First-principles data

compound & space group & theory & free energy change from *OH to *O [eV] & OH* binding free energy ΔG_OH [eV] \\
\hline
Ge$_2$VO$_6$ & Cmmm, #65 & r2SCAN+U & 0.69 & 0.56 \\